Calculated properties

In5Bi3 in I4/mcm was studied in DFT (LDA), where its shear modulus equals 9 GPa and its Young's modulus equals 26 GPa. Within DFT (r2SCAN), Ta2Si (ditantalum silicide) in #62 is found to have a shear modulus of 123 GPa and a Young's modulus of 312 GPa. Within DFT (r2SCAN), SrAl2O(BO3)2 in #167 is found to have a shear modulus of 34 GPa and a Young's modulus of 92 GPa. U2OsC2 in #139 was studied in DFT (r2SCAN), where its shear modulus equals 60 GPa and its Young's modulus equals 163 GPa. Within DFT (r2SCAN), Ag2MgGeO4 in I-4 is found to have a shear modulus of 12 GPa and a Young's modulus of 35 GPa. Within DFT (r2SCAN), ScInO3 in #185 is found to have a shear modulus of 55 GPa and a Young's modulus of 148 GPa. Within DFT (r2SCAN), SrPd4Sb2 in #136 is found to have a shear modulus of 35 GPa and a Young's modulus of 94 GPa. Hg2SnSe4 in #82 was studied in r2SCAN+rVV10, where its shear modulus equals 16 GPa and its Young's modulus equals 41 GPa.